In3Se2S (P3m1); rev-vdW-DF2 (remark: doubtful: the gap is so narrow that the bands may be inverted); hole eff. mass (directional harmonic avg.) 0.108 m0
In3GaAl3P7 (R3m); DFT (PBEsol); hole eff. mass (directional harmonic avg.) 0.279 m0